Simulation summary

Calculations on a (4 2 -1) slab of monoclinic MoGd2O6 with r2SCAN+U yield a surface energy of 0.8 J/m2. Calculations on a (1 0 2) slab of tetragonal Ga2SiS (I-42d, #122) with r2SCAN+rVV10 yield a surface energy of 0.9 J/m2. Calculations on a (1 1 0) slab of monoclinic Cu2CaSiSeS3 (Cm, #8) with r²SCAN yield a surface energy of 0.4 J/m2. Calculations on a (1 1 0) slab of orthorhombic Pd3Te2 (Cmcm, #63) with r²SCAN yield a surface energy of 0.5 J/m2. With r2SCAN+rVV10, we obtain for a (1 0 3) slab of tetragonal SnGa2MgAs4 (I-42m, #121) a surface energy of 0.8 J/m2. Calculations on a (2 0 -1) slab of monoclinic Bi2Y2O (C2/m, #12) with r2SCAN+rVV10 yield a surface energy of 0.6 J/m2. Calculations on a (1 1 4) slab of tetragonal ReAgO4 (I41/a, #88) with r2SCAN+rVV10 yield a surface energy of 0.5 J/m2. Calculations on a (3 1 0) slab of orthorhombic SnZrO4 (Cmmm, #65) with r2SCAN+rVV10 yield a surface energy of 1.7 J/m2. With r2SCAN+rVV10, we obtain for a (0001) slab of trigonal TeSe2 (P-3m1, #164) a surface energy of 0.2 J/m2. Calculations on a (1 0 0) slab of cubic NbKO3 (Pm-3m, #221) with r²SCAN (remark: may be polar) yield a surface energy of 1.0 J/m2. With r2SCAN+rVV10, we obtain for a (0 1 0) slab of triclinic ZnCu2GeTe2S2 (P1, #1) a surface energy of 0.5 J/m2. Calculations on a (0001) slab of hexagonal In12Au7Ba2 (P-6, #174) with r²SCAN yield a surface energy of 0.6 J/m2. Calculations on a (4 0 -1) slab of monoclinic NiTa2Se7 (C2/m, #12) (ISPIN = 1) with r2SCAN+rVV10 yield a surface energy of 0.3 J/m2. Calculations on a (10-10) slab of kappa-phase CoW4Hf9 (ISPIN = 1) with r²SCAN yield a surface energy of 2.3 J/m2. With r²SCAN, we obtain for the (410) surface of CaFe2O4 (Pnma) a surface energy of 1.1 J/m2. With r²SCAN, we obtain for a (1 1 -1) slab of monoclinic WCaSr2O6 a surface energy of 1.1 J/m2. With r2SCAN+rVV10, we obtain for a (1 0 1) slab of monoclinic Ba5Sb2O2 (Cc, #9) a surface energy of 0.6 J/m2. With r²SCAN, we obtain for a (21-30) slab of hexagonal TaTl3O4 (P63, #173) a surface energy of 0.1 J/m2. Calculations on a (2 0 1) slab of tetragonal In2ZnAg6 (P42/mnm, #136) with r²SCAN yield a surface energy of 0.8 J/m2. Calculations on a (0 1 3) slab of orthorhombic MgSiAsP (I212121, #24) with r²SCAN yield a surface energy of 0.9 J/m2. Calculations on a (20-21) slab of hexagonal CrAs (P63/mmc, #194) with r²SCAN yield a surface energy of 1.5 J/m2. With r²SCAN, we obtain for a (2 0 1) slab of tetragonal Pd9Mn2Y (P4/mmm, #123) a surface energy of 1.7 J/m2. Calculations on a (0001) slab of rhombohedral Cd4NaP3 (R-3m, #166) with r2SCAN+rVV10 yield a surface energy of 0.5 J/m2. Calculations on a (1 0 1) slab of orthorhombic RhNbSb (Pnma, #62) with r²SCAN yield a surface energy of 1.2 J/m2.